rev-vdW-DF2 gives HfCp2Cl2 adsorbed on bare TiN(100) (molecularly adsorbed at 0.86 per nm²) (remark: the program warned about an electronic state) a shortest bond from adsorbate Cl to surface Ti of 2.70 Å.
optB88-vdW predicts that SiMeCl3 adsorbed on bare C54-TiSi2(001) (molecularly adsorbed at 0.64 per nm²) (remark: the thin slab distorts; the surface is metastable, as it has a lower form; at best metastable, as a reacted form is lower in r2SCAN+rVV10) has a shortest bond from adsorbate Cl to surface Ti of 2.79 Å.
r2SCAN+rVV10 gives atomic Cl adsorbed on fluorinated rutile TiO2(110), with 5.2 terminal F and 5.2 bridging F per nm² (coverage 0.87 per nm²) (remark: a self-trapped state could be lower; the gap nearly closes, so it's sensitive to the cell and method; the surface is metastable, as it has a lower form; a bond of the surface opens) a shortest bond from adsorbate Cl to surface Ti of 2.18 Å.